| Compound | Symmetry | Functional | Calculated direct band gap [eV] | Z_VBM | Quasiparticle weight at the conduction band minimum |
|---|---|---|---|---|---|
| hexagonal ZnWN2 | P63mc | GW (G₀W₀@HSE06) | 2.00 | 0.80 | 0.81 |